Simulation summary

1. an extra Ga atom in amorphous AlN, charge +1, mean over cells: r2SCAN (remark: not checked against measurements; a learned potential made the glass; charge or spin leaves the guest in some cells; a lower path may be missing) energy barrier to migrate 10 Å from the most stable site 3.64 eV
2. lithium interstitial in amorphous TiO2, net charge +1, mean of the cells: DD-PBE0 on r²SCAN geometries (remark: not checked against measurements; a learned potential made the glass) energy barrier to migrate 10 Å from the most stable site 1.30 eV
3. an extra Mo atom in hydrogenated amorphous carbon (a-C:H) with 36% H, charge 0, mean over cells: PBEsol on r²SCAN geometries (remark: not checked against measurements; the glass is a bond-switching model; a lower path may be missing; an electronic state is unsure) energy barrier to migrate 10 Å from the most stable site 4.13 eV
4. copper interstitial in amorphous WO3, net charge +2, mean of the cells: r2SCAN (remark: not checked against measurements; a learned potential made the glass; a lower path may be missing) energy barrier to migrate 10 Å from the most stable site 1.94 eV